Calculated properties

We ran rev-vdW-DF2 on cyclo[CH(SiCl3)CHCHCHCH]* → cyclo[CH(SiCl2)CHCHCHCH]* + Cl* on Co/Si-terminated CoSi2(110) and found that its Cl-Si bond length in the transition state (breaking bond) is 2.21 Å, its magnitude of the TS imaginary frequency with the slab atoms held fixed is 82 cm-1, its net QTAIM charge on the adsorbate in the transition state is -1.38 e and its zero-point energy correction to the forward activation energy is 0.01 eV.

When Cl atom transfer from adsorbed SiCl2I to the Si-terminated Mo3Si(110) surface, leaving SiClI* is calculated with rev-vdW-DF2, the Cl-Si bond length in the transition state (breaking bond) is 3.16 Å, the magnitude of the TS imaginary frequency with the slab atoms held fixed is 83 cm-1, the net QTAIM charge on the adsorbate in the transition state is -0.59 e and the zero-point energy correction to the forward activation energy is -0.02 eV.